DFT results

trigonal RhNiCu (space group P3m1), on the lattice of CoNiCu
functional: DFT (PBEsol)
average nearest-neighbor distance ⟨dNN⟩: 2.429 Å
average Rh-site bond length (12 nearest neighbors): 2.497 Å

omega-phase Ti, +1% uniaxial strain along [11-20]
functional: DFT (PBE)
theoretical bandgap energy: 0.00 eV
measured: unstrained Ti (hexagonal): band gap = 0 eV (a metal, no gap)

cinnabar HgTe, at 2 GPa
functional: HSE06 hybrid DFT
theoretical bandgap energy: 0.66 eV
measured: HgTe (phase not stated) at ambient pressure: band gap = 0.0 eV (zero-gap material)

rhombohedral SrFe2HfO6 (space group R3), +1% biaxial strain in the (0001) plane
functional: MACE-MPA-0 (machine-learned potential)
strain energy Es: 2.241 meV per atom
average in-plane stress (σxx + σyy)/2 (tensile > 0): 2.917 GPa

monoclinic LiMnSeTe (space group Cm), +3% uniaxial strain along [100]
functional: DFT (PBEsol)
average DOS within approximately ±0.4 eV of the Fermi level: 0.251 states/eV per atom
largest on-site spin moment: 3.893 μB
uniaxial normal stress (compression negative): 1.219 GPa

zinc-blende GaAs (space group F-43m), +3% uniaxial strain along [110]
functional: HSE06 hybrid DFT
theoretical direct band gap: 0.785 eV
measured: unstrained GaAs (sphalerite, F-43m): band gap = 1.43 eV (at Γ)

GeSb2S2Te2, 2D sheet, -1.6% biaxial strain in its plane
functional: HSE06@PBE
remark: doubtful
EA: 5.19 eV

monoclinic ordered Cd0.75Hg0.25Te (space group Cm)
functional: DFT (PBEsol)
lattice parameter a: 17.02 Å
b: 4.594 Å
unit-cell edge length c: 7.943 Å
D_calc: 6.337 g/cc
average nearest-neighbor distance ⟨dNN⟩: 2.812 Å
β angle of the conventional unit cell: 117.8 degrees

monoclinic Ga2AlBN4 (space group Pm), -2% biaxial strain in the (001) plane
functional: DFT-LDA
cell volume per atom: 9.2 Å³ per atom

SnO, 2D sheet
functional: GLLB-SC
harmonic average of the effective mass of holes over crystal directions: 1.171 m_0

tetragonal Sn3CuO4 (space group P4mm)
functional: PBE+D3(BJ)
total magnetic moment per atom: 0.10 μ_B/atom

α-Si3N4 (space group P31c)
functional: DFT (PBE)
remark: doubtful
harmonic average of the effective mass of holes over crystal directions: 1.415 m_0

tetragonal Mn3Co3Ni2N2 (space group P4mm)
functional: DFT (PBEsol)
cell volume per atom: 10.1 Å³ per atom

cubic ZnCdGa4O8 (space group F-43m), at 10 GPa
functional: DFT-LDA
theoretical bandgap energy: 2.27 eV

cubic K3Sb, at 3 GPa
functional: r2SCAN meta-GGA
remark: without LO-TO splitting
highest Γ-point phonon frequency: 139 cm-1

rhombohedral In2NSb (space group R3m)
functional: PBE+D4
remark: doubtful: it includes the strain energy of another functional's geometry
formation energy from the elements: 0.16 eV/atom